CaZn3O4 in Pmm2 by r2SCAN → cell volume per atom 13 A^3/atom